Computed values

compound, symmetry, case, theory, remark, result
bare GaN(101̄0) surface with no adsorbates, -, "band of the antisymmetric N-C stretch of CH3 bonded to N (mixed with the rock of CH3 bonded to N; the lower in wavenumber of 2 such; 3 modes per cell) at the reacting site after the step Hf(NMe2)4 → Hf(NMe2)3* + NMe2*, 1.0 nm² per periodic cell", r2SCAN+rVV10, not checked against measurements; the product may have lower forms, IR band intensity per simulation cell (electric field along the surface normal) 0.2 km/mol
SiH₃SiHSiH₃ on NiSi(111) with mixed Ni/Si termination and a dmap precoverage of 1.9 per nm², -, "1.54 nm² cell, dmap: 1-dimethylamino-2-propoxide", rev-vdW-DF2, the layer has a lower arrangement that the search missed, net charge of the adsorbed species by Bader analysis -0.20 e; work-function difference between the surface with and without the adsorbate 0.68 eV; highest harmonic wavenumber of the adsorbate 2176 1/cm
lead(II) zirconate, "Pbam, No. 55", Fe dopant on a Zr site (Fe(Zr)), HSE06, less sure for a partly filled d or f shell; the host's gap is unsure; this method missed its lab check, (−1/−2) defect level above the top of the valence band 2.49 eV; (−1/−2) defect level below the bottom of the conduction band 1.43 eV
a-HfO₂ (6.7 F/nm²), -, "Si atom (bonded to 3 C and Cl) of intact adsorbed SiMe3Cl, surface coverage 0.84 nm⁻²", r2SCAN ΔSCF on r2SCAN+rVV10 geometries, "not checked against measurements; one small patch, and a learned potential made the glass; the surface is metastable, as it has a lower form", "Si 2p3/2 photoelectron line shift in binding energy, with Si coordinated to 3 C and one Cl in TMCS vapor set to zero 0.31 eV; initial-state term of the Si 2p3/2 BE shift, ref. Si bonded to 3 C and Cl in gaseous SiMe3Cl 1.27 eV; final-state (screening) part of the Si 2p3/2 shift relative to Si bonded to 3 C and Cl in gaseous SiMe3Cl -0.96 eV"
h-boron nitride, "P6₃/mmc, No. 194", "C-vacancy pair (C(N)–V(N)), at the measured lattice, charge +1, spin 1/2, about Cs symmetry, nucleus: B with 2 N at 1.43 to 1.44 Å and 1 C at 1.54 Å, 1.54 Å from the atom with the most spin", PBEsol on HSE06 geometries, -, isotropic component of the boron-11 hyperfine interaction -13.6 MHz; axial part b of the boron-11 hyperfine tensor (where A∥ = a + 2b) -1.47 MHz; boron-11 quadrupole coupling constant (QCC) 3.74 MHz; spin density integrated over the atom's Voronoi cell 0.025 electrons
Al(Me-amd)(C₂H₅)₂ adsorbed on Al/Ru-terminated RuAl(110), -, "Me-amd: N,N'-dimethylacetamidinate", optB88-vdW//rev-vdW-DF2, the same calculation in rev-vdW-DF2 missed its lab check on binding energies, adsorption free energy in the harmonic approximation at 200 °C and 10 Pa -0.58 eV; adsorption free energy in the harmonic approximation at 300 °C and 10 Pa -0.22 eV; adsorption free energy in the harmonic approximation at 400 °C and 10 Pa 0.15 eV
bulk PdCl2, Pnnm, "etch reaction PdCl2(s) + H(Me2amd)(g) → PdCl(Me2amd)(g) + HCl(g) (Me2amd = N,N'-dimethylacetamidinate)", rev-vdW-DF2//r2SCAN+rVV10, only r2SCAN+rVV10 has a lab check's verdict, "overall reaction energy, normalized per atom removed 2.01 eV"
wurtzite ZnO(101̄0) bearing 11.9 F per nm² after fluorination, -, "surface Zn atom (bonded to 2 F and O, and to Cl of the adsorbate; 1.4 Å below the adsorbate-free surface's top heavy atom) beside intact adsorbed HfCl4, surface coverage 0.75 nm⁻²", PBEsol ΔSCF on r2SCAN+rVV10 geometries, "its lab check passed, but had no case like this; the surface is metastable, as it has a lower form; its calibration, in a metal, may not carry over; at best metastable, as a reacted form is lower; a bond of the surface opens", binding energy E_b of the zinc 2p3/2 level with respect to the vacuum level of the surface without adsorbates (calibrated to one measured line) 1028.80 eV
"stack of HfO₂ (monoclinic, (010) orientation) between TiN(001) electrodes with its oxygen content raised by 3.7 atoms/nm²", -, Ti atom (bonded to 6 N at 1.84 to 2.40 Å; bonded to the added N; 0.3 Å outside the electrode's outer plane) at N on O's site (2.1 Å into the monoclinic HfO2(010) from the electrode's outer plane) in a stack, LAK ΔSCF on r2SCAN geometries, atoms' shifts narrowly missed their lab check; one small model of the interface, Ti 2p CLS vs. the same atom with the defect absent 0.09 eV
AlH3(N(CH3)3) adsorbed on Rh(111) precovered with 1.3 hfac per nm², -, "1.57 nm² cell, hfac: hexafluoroacetylacetonate", rev-vdW-DF2, it may split as it lands, net charge of the adsorbed species by Bader analysis 1.31 e; work-function difference between the surface with and without the adsorbate -1.26 eV; highest harmonic wavenumber of the adsorbate 3055 1/cm
amorphous In-Zn-O with In:Zn = 1:1, -, "In atom (bonded to 5 O at 2.05 to 2.44 Å), defect-free, melt-quenched sample 7", r2SCAN with semicore states, "such values missed their lab check, which had only other elements; a learned potential made the glass", ¹¹⁵In C_Q 207 MHz
glassy GeS₂, -, one H2O molecule, transition-state theory on rev-vdW-DF2 on r2SCAN+rVV10 geometries, "not checked against measurements; a learned potential made the glass; uncertain by an order of magnitude or more; a real film may be far more permeable; in some cells a lower path may be missing, or what the saddle joins is unconfirmed, or the barrier is only a lower bound for its path, or one of the path's saddles is unconfirmed, so the barrier may be too low, or the top is approximate, as no saddle converged", "log10 of the permeation coefficient in mol/(m·s·Pa) (low-pressure limit, 200 °C, median of 5 cells) -15.9; log10 of the permeation coefficient in mol/(m·s·Pa) (low-pressure limit, 400 °C, median of 5 cells) -15.7"
"orthorhombic antipolar HfO₂ (space group No. 61, Pbca) containing barium on 3.12% and tungsten on 3.12% of its cation sites", -, "cell and ions relaxed to zero stress, single Hf₃₀BaWO₆₄ SQS cell", r2SCAN+rVV10, not checked against measurements, smallest pseudocubic lattice constant 5.013 Å; middle pseudocubic lattice parameter 5.070 Å; longest pseudocubic lattice parameter 5.235 Å
monoclinic zirconium(IV) oxide, "P2₁/c, No. 14", "N-Ti pair (N(O)–Ti(Zr)), charge +4, at a 3-fold site of O, C1 symmetry, local vibrational mode: the highest of 2, mainly a stretch of O-N", r2SCAN, -, fraction of the mode's kinetic energy localized on the defect's N atom 0.60; fractional contribution to the kinetic energy of the mode from one oxygen atom located 1.34 Å from the defect nitrogen 0.31; fractional contribution to the kinetic energy of the mode from one oxygen atom located 1.39 Å from the defect nitrogen 0.08
hydroxylated α-Al₂O₃(0001) surface bearing 15.3 bridging OH per nm², -, "reaction O-H* + (O)2Zr(C5H5)(NMe2)* → (O)3Zr(C5H5)* + HNMe2 (later ligand exchange; following O-H* + ZrCp(NMe2)3 → O-Zr(C5H5)(NMe2)2* + HNMe2 and then O-H* + O-Zr(C5H5)(NMe2)2* → (O)2Zr(C5H5)(NMe2)* + HNMe2; the grafted Zr is bonded to three O of the surface), A_cell = 1.37 nm²", r2SCAN+rVV10, the proton has already passed before the step; the starting fragment isn't quite the equation's, ΔZPE (reactants → separated products) -0.08 eV
aqueous cleavage of the Si-O bond of Si(OH)3-OAs(OH)2 (a cluster model of arsenic-doped oxide) by HO2⁻ (keeping its O-O bond), -, "3 extra explicit H2O, [etchant] = 1 M, associative pathway", ωB97M-V/SMD//B3LYP-D4, this method missed its lab check, "electronic energy of the pre-reaction complex with respect to the separated reactants -89.6 kJ mol⁻¹; electronic energy of TS1 (Si–O bond formation) relative to the isolated reactants -53.2 kJ mol⁻¹; electronic energy ΔE of the addition intermediate referenced to the free reactants -71.5 kJ mol⁻¹; ΔE(TS2, Si–O cleavage) relative to separated reactants -38.8 kJ mol⁻¹; relative electronic energy of the product complex (separated reactants set to zero) -68.2 kJ mol⁻¹"